{"formula": "bare W(110) vs. a-HfO2 (6.7 OH/nm²)", "case": "initial uptake of tetrakis(dimethylamido)hafnium after the inhibitor 1,2,4-triazole (100 Pa; a layer with a one-molecule gap in each cell wherever it stays), precursor at 10 Pa", "xc": "transition-state theory on optB88-vdW//r2SCAN+rVV10 (no better than guessing on published processes)", "remark": "r2SCAN+rVV10 missed its lab check on sticking probabilities; first steps on ideal surfaces, not a film's selectivity; one patch of a glass that a learned potential made; this approach missed its lab check on selectivity; uptake on W(110) may be too high", "log10(R_W(110)/R_HfO2) for uptake at 150 °C": 0.4}